Calculated properties

- titanium trialuminide (Al₃Ti) (I4/mmm), Cl on Al's site near Al on Ti's site, D0₂₂ phase: RPBE (remark: not checked against measurements) formation energy relative to that of off-center Cl on Ti's site -0.02 eV